First-principles data

Calculations on Si on Ga's site next to a vacancy of Ga in zinc-blende GaP in F-43m (charge -1, spin 1/2, about C1 symmetry, nucleus: P with 3 Ga at 2.32 to 2.34 Å, 3.6 Å from the atom with the most spin) with r2SCAN on HSE06 geometries (remark: the isotropic part lacks core polarization) yield a ³¹P Fermi contact hyperfine constant of 182 MHz and an anisotropic part of the ³¹P hyperfine tensor, (A∥ − a_iso)/2 of 26.8 MHz.

Calculations on Se on P's site next to a vacancy of P in zinc-blende InP in F-43m (charge +1, spin 1/2, about C1 symmetry, nucleus: P with 4 In at 2.54 to 2.57 Å, 6.46 Å from the atom with the most spin) with r2SCAN on HSE06 geometries (remark: this charge is never the stable one; the isotropic part lacks core polarization) yield a ³¹P Fermi contact hyperfine constant of 147 MHz and an anisotropic part of the ³¹P hyperfine tensor, (A∥ − a_iso)/2 of 18.8 MHz.